We ran DFT-PBE on Hf4Mo2BN (space group P-3m1) and found that its density is 12.04 g/cm³, its mean distance to the nearest neighbour is 2.460 Å, its lattice constant a is 3.194 Å, its lattice constant c is 14.53 Å and its mean distance from the Hf site to its 3 nearest neighbours is 2.318 Å.
When CdHgZnTe3 (space group Cm) (Cm order with 57% unlike pairs) is calculated with DFT-PBE, the density is 6.237 g/cm³, the mean distance to the nearest neighbour is 2.737 Å, the lattice constant a is 7.930 Å, the lattice constant b is 13.70 Å, the lattice constant c is 7.928 Å and the β of the conventional cell is 109.8 °.